DFT results

We ran DFT-r2SCAN on Mo$_{3}$FeLa$_{2}$C$_{4}$ (No. 21) (remark: doubtful: the cell and its end members may not have kept one structure) and found that its E$_{mix}$ (ref. LaFe$_{2}$C$_{2}$ and LaMo$_{2}$C$_{2}$, both I4/mmm) is 54.94 meV per atom.